First-principles data

Calculations on tetragonal HgCs2GeSe4 [#121] with optB88-vdW (remark: doubtful: it includes the strain energy of another functional's geometry) yield a formation enthalpy of -0.73 eV atom⁻¹.

Calculations on orthorhombic GaMo [#63] with GGA-PBEsol yield a formation enthalpy of 0.02 eV atom⁻¹.

With GGA-PBEsol, we obtain for Cs2Zn2AsSb [P-6m2] a formation enthalpy of -0.37 eV atom⁻¹.

With DFT-LDA, we obtain for tetragonal Cu2ZrGe2 [#139] a formation enthalpy of -0.36 eV atom⁻¹.

Calculations on In5P2Sb3 [Imm2] with GGA-PBEsol yield a formation enthalpy of -0.10 eV atom⁻¹.

With r²SCAN, we obtain for tetragonal AlGaIn2P4 [#115] a formation enthalpy of -0.48 eV atom⁻¹.

With MACE-MPA-0 (machine-learned potential), we obtain for Zr5Zn [P-62m] a formation enthalpy of -0.03 eV atom⁻¹.

Calculations on monoclinic Al2PdCuTa2 [#12] with SevenNet-l3i5 (machine-learned potential) yield a formation enthalpy of -0.39 eV atom⁻¹.

With RPA@r²SCAN, we obtain for cubic SnNiPd2 [#225] a formation enthalpy of -0.41 eV atom⁻¹.

Calculations on triclinic CdZnMgO3 [#1] with r²SCAN yield a formation enthalpy of -1.87 eV atom⁻¹.

Calculations on Cd2Pb2ZnSe5 [R3m] with DFT-LDA yield a formation enthalpy of -0.40 eV atom⁻¹.

With r²SCAN+D3(BJ), we obtain for monoclinic NbTaGa2O8 [#3] (remark: doubtful: it includes the strain energy of another functional's geometry) a formation enthalpy of -2.66 eV atom⁻¹.

With HSE, we obtain for CdMg3SeTe3 [Amm2] a formation enthalpy of -0.98 eV atom⁻¹.

Calculations on CsNaCl2 [P4/nmm] with DFT-LDA yield a formation enthalpy of -2.16 eV atom⁻¹.

Calculations on tetragonal Cu2AgSiS4 [#121] with TM (remark: doubtful: it includes the strain energy of another functional's geometry) yield a formation enthalpy of -0.35 eV atom⁻¹.

Calculations on orthorhombic NiMoGe [#74] with GGA-PBEsol yield a formation enthalpy of -0.20 eV atom⁻¹.